DFT results

r²SCAN gives SrCuO2(O2) [P-1] a quadrupole coupling size (Cu) of 54.6 MHz and a highest NQR line (Cu) of 29.3 MHz.
r²SCAN gives MgPd2Al2 [P4/mbm] a quadrupole coupling size (Pd) of 78.0 MHz, a highest NQR line (Pd) of 21.4 MHz, a field gradient Vzz (Al) of 1.45 ×10²¹ V/m², a field gradient's asymmetry (Al) of 0.67, a quadrupole coupling size (Al) of 5.15 MHz and a highest NQR line (Al) of 1.44 MHz.
r²SCAN gives ScZr2FeCu2Al3 [Amm2] a quadrupole coupling size (Zr) of 19.9 MHz, a highest NQR line (Zr) of 5.95 MHz, a field gradient Vzz (Fe) of 4.24 ×10²¹ V/m², a field gradient's asymmetry (Fe) of 0.78, a field gradient Vzz (Cu) of 4.42 ×10²¹ V/m² and a field gradient's asymmetry (Cu) of 1.
r²SCAN gives Cu2TiSb [P4/mmm] a quadrupole coupling size (Ti) of 18.7 MHz, a highest NQR line (Ti) of 4.00 MHz, a field gradient Vzz (Sb) of 22.2 ×10²¹ V/m², a field gradient's asymmetry (Sb) of 0.00, a quadrupole coupling size (Sb) of 292 MHz and a highest NQR line (Sb) of 87.6 MHz.
r²SCAN+U predicts that RbUV2O8 [P-3m1] has a quadrupole coupling size (V) of 3.39 MHz and a highest NQR line (V) of 0.727 MHz.
r²SCAN gives (H3O)2KAlF6 [Pa-3] a quadrupole coupling size (Al) of 0.449 MHz, a highest NQR line (Al) of 0.135 MHz, a field gradient Vzz (O) of -12.9 ×10²¹ V/m², a field gradient's asymmetry (O) of 0.00, a quadrupole coupling size (O) of 8.00 MHz and a highest NQR line (O) of 2.40 MHz.
r²SCAN predicts that Nb3AsN [Cmcm] has a quadrupole coupling size (N) of 0.950 MHz and a highest NQR line (N) of 0.722 MHz.
r²SCAN+U gives Mg14CoVO16 [Pmmm] a quadrupole coupling size (V) of 1.04 MHz and a highest NQR line (V) of 0.221 MHz.
r²SCAN predicts that ordered Sr0.5Ca0.5Mg2Pt [Amm2] has a quadrupole coupling size (Ca) of 3.14 MHz and a highest NQR line (Ca) of 0.621 MHz.
r²SCAN predicts that TiPt6Al [P4/mmm] has a quadrupole coupling size (Al) of 0.255 MHz and a highest NQR line (Al) of 0.077 MHz.
r²SCAN gives LaAg2GaGe [P4/nmm] a quadrupole coupling size (Ga) of 22.4 MHz, a highest NQR line (Ga) of 11.2 MHz, a field gradient Vzz (Ge) of 4.42 ×10²¹ V/m², a field gradient's asymmetry (Ge) of 0.00, a quadrupole coupling size (Ge) of 21.0 MHz and a highest NQR line (Ge) of 3.49 MHz.
r²SCAN predicts that Sc4MgIr2Cu [R-3m] has a quadrupole coupling size (Cu) of 3.03 MHz and a highest NQR line (Cu) of 1.51 MHz.